Computed values

An isolated sheet of ordered SnS0.5Se1.5 was studied in RPBE, where its ionisation energy equals 6.03 eV.

An isolated sheet of BiInBr6 (+1.2% biaxial strain in its plane) was studied in GGA-PBE, where its ionisation energy equals 7.12 eV.

An isolated sheet of Sc2SeTe2 (+3% uniaxial strain in its plane, at right angles to a shortest lattice vector) was studied in GGA-PBE, where its ionisation energy equals 5.35 eV.

Within optB86b-vdW, an isolated sheet of ordered Hf0.5Zr0.5S2 is found to have an ionisation energy of 6.56 eV.

An isolated sheet of Li4OI2 (+2.25% biaxial strain in its plane) was studied in MS2, where its ionisation energy equals 6.05 eV.

A sheet of CdCl2 was studied in GGA-PBEsol, where its ionisation energy equals 7.90 eV.

Within GGA-PBEsol, a sheet of Sb2Te3 is found to have an ionisation energy of 4.95 eV.

Within LDA, a sheet of BiSbTe3 (+1.6% biaxial strain in its plane) is found to have an ionisation energy of 5.43 eV.

A sheet of BePO3 was studied in revPBE, where its ionisation energy equals 6.34 eV.

An isolated sheet of SnS (-0.75% biaxial strain in its plane) was studied in GGA-PBEsol, where its ionisation energy equals 4.40 eV.

Within RPBE, an isolated sheet of SnPtTe4 is found to have an ionisation energy of 4.68 eV.

An isolated sheet of As2SeS2 was studied in HSE, where its ionisation energy equals 6.35 eV.

A sheet of CdSeMoO6 (-1.5% biaxial strain in its plane) was studied in WC, where its ionisation energy equals 8.29 eV.

Within LDA, an isolated sheet of Sb2O2ClBr (+1.2% uniaxial strain in its plane, at right angles to a shortest lattice vector) is found to have an ionisation energy of 7.18 eV.

An isolated sheet of ZrPtS4 (-0.8% uniaxial strain along a shortest lattice vector) was studied in revPBE, where its ionisation energy equals 5.94 eV.

Within r2SCAN+rVV10, a sheet of MoS3 is found to have an ionisation energy of 6.81 eV.

Within HSE06@PBE, an isolated sheet of ordered SiAs0.5P0.5 (-1% biaxial strain in its plane) (remark: doubtful) is found to have an ionisation energy of 5.94 eV.

An isolated sheet of GeCrTe3 (+1.2% biaxial strain in its plane) was studied in GGA-PBE, where its ionisation energy equals 5.10 eV.

Within HSE, a sheet of MoO3 (+0.75% biaxial strain in its plane) is found to have an ionisation energy of 9.60 eV.

An isolated sheet of MoS2 (+0.8% biaxial strain in its plane) was studied in GGA-PBEsol, where its ionisation energy equals 5.95 eV.

Within PW91, a sheet of In2GaAl3S9 (remark: doubtful) is found to have an ionisation energy of 7.08 eV.

Within GGA-PBE, an isolated sheet of SnScSbSe4 (remark: doubtful) is found to have an ionisation energy of 4.96 eV.

Within HSE06@PBE, an isolated sheet of ordered MoSe0.5S1.5 (-1.6% uniaxial strain along a shortest lattice vector) is found to have an ionisation energy of 5.80 eV.

Within rSCAN, an isolated sheet of BiSbS3 (remark: doubtful) is found to have an ionisation energy of 6.42 eV.

A sheet of Zr2SnPtSe8 was studied in HSE, where its ionisation energy equals 6.12 eV.

Within PBEsol+SOC, an isolated sheet of GeSb2Te4 (-1% uniaxial strain along a shortest lattice vector) is found to have an ionisation energy of 4.91 eV.

An isolated sheet of ordered Sn0.5Ge0.5Se (-1% uniaxial strain along a shortest lattice vector) was studied in GGA-PBE (remark: doubtful: the k-points may have missed a band edge, or a crossing of bands), where its ionisation energy equals 4.74 eV.

An isolated sheet of ordered Bi2S1.5Se1.5 was studied in HSE06@PBE, where its ionisation energy equals 6.19 eV.

Within TPSS, an isolated sheet of ScSbSe2Te (+1% biaxial strain in its plane) (remark: doubtful) is found to have an ionisation energy of 4.85 eV.

Within optB88-vdW, an isolated sheet of PbI2 is found to have an ionisation energy of 6.68 eV.

An isolated sheet of MoSSe (+0.5% biaxial strain in its plane) was studied in r²SCAN (remark: doubtful), where its ionisation energy equals 6.14 eV.

Within GGA-PBEsol, an isolated sheet of MoWTe3S is found to have an ionisation energy of 4.92 eV.